tetragonal HgCd(SeCN)₄ [No. 82] | r²SCAN | conduction-band density-of-states effective mass: 1.2 m_e | conduction-band effective DOS at 300 K: 3.4e+19 per cm³ | spacing of the two lowest CBs: 1.78 eV | m_h: 7.1 m_e | m*_DOS,h: 11 m_e | effective density of states for holes at T = 300 K: 9.1e+20 per cm³
luzonite-type InGa₃P₄ | r²SCAN | conduction-band density-of-states effective mass: 0.17 m_e | conduction-band effective DOS at 300 K: 1.7e+18 per cm³ | spacing of the two lowest CBs: 0.26 eV | m_h: 0.47 m_e | m*_DOS,h: 1.6 m_e | effective density of states for holes at T = 300 K: 4.9e+19 per cm³